Computed values

Within PBEsol ΔSCF on r2SCAN+rVV10 geometries, a surface Zr atom (bonded to 6 O, and to C of the adsorbate; 1.1 Å below the adsorbate-free surface's top heavy atom) beside intact adsorbed CO on clean monoclinic ZrO2(-111) surface (coverage 0.75 per nm²) (remark: its lab check passed, but had no case like this; less sure for a transition metal in a compound) is found to have a Zr 3d5/2 binding energy shift relative to the substrate peak of 0.17 eV.